DFT results

We ran HSE06 + SOC on the In0.8125Ga0.1875As0.75P0.25/InGaAs (50% In) interface grown on InP(001) and found that its conduction band step from the first layer to the second layer is 0.028 eV, its valence band step from the second layer to the first layer is -0.044 eV, its computed E_g(first layer) is 0.668 eV and its computed E_g(second layer) is 0.652 eV.